DFT results

[DFT-HSE06] GaMgPt₂ (space group P4/mmm): N(E) within ~0.2 eV of EF = 0.209 states/eV per atom, avg. Fermi velocity vF = 9.419 10⁵ m/s, G_Hill = 64.87 GPa, VRH Young's modulus = 171.0 GPa, C11 = 257.1 GPa, C12 = 72.10 GPa
[DFT-PBEsol] In₄AuCuSc₆ (space group I4/mmm), ε_biax = +3% in the (001) plane (remark: without LO-TO splitting): maximum zone-center phonon frequency (no LO-TO splitting) = 239 cm-1